With r2SCAN+rVV10, we obtain for the reaction O-H* + Ru(EtCp)2 → O-Ru(EtCp)* + EtCpH (Ru(EtCp)2 = bis(ethylcyclopentadienyl)ruthenium) at a full inhibitor layer of pivalic acid (bound by tBuCOOH + OH* → C5H9O2* + H2O; 0.7 per nm²) on methylated amorphous SiO2 with 2.8 Si-CH3/nm² and 1.4 OH/nm² (model of SiOCH) (slab cell with a surface area of 1.45 nm²) (remark: not checked against measurements; one patch of a glass that a learned potential made; the slab may have a lower form) a transition-state energy (relative to the separated reactants) of 1.80 eV, an activation barrier (from the adsorbed state) of 2.54 eV, a shift of the transition-state energy by the inhibitor (inhibited less uninhibited surface, each at its best site) of 0.61 eV, a reaction energy (from the separated reactants to the adsorbed products) of 0.98 eV and a reaction energy (from the separated reactants to the separated products) of 2.40 eV. Calculations on the reaction [C5H7O2]* + Ru(dmpd)2 → dmpd* + [C5H7O2]Ru(dmpd) (Ru(dmpd)2 = bis(2,4-dimethylpentadienyl)ruthenium) at a full inhibitor layer of acetylacetone (enol) (bound by Hacac + NH2* → C5H7O2* + NH3; 3.4 per nm²) on amorphous Si3N4 with 4.3 NH2 and 4.3 NH per nm² (1.16 nm² cell) with optB88-vdW//r2SCAN+rVV10 (remark: not checked against measurements; from a constrained structure, not a true saddle; its edge-sharing tetrahedra may be unusually reactive; one patch of a glass that a learned potential made; the slab has a lower form) yield a transition-state energy (relative to the separated reactants) of 6.89 eV and an activation barrier (from the adsorbed state) of 7.80 eV. With r2SCAN+rVV10, we obtain for the reaction Mo(CO)6 → Mo(CO)5* + CO* at a full inhibitor layer of 1,2,4-triazole (bound by triazole → C2H3N3*; 2.7 per nm²), less one molecule per cell, on clean W(110) surface (slab cell with a surface area of 1.48 nm²) (remark: not checked against measurements; an unconfirmed saddle) a transition-state energy (relative to the separated reactants) of -4.51 eV, an activation barrier (from the adsorbed state) of 0.66 eV and a shift of the transition-state energy by the inhibitor (inhibited less uninhibited surface, each at its best site) of 1.09 eV.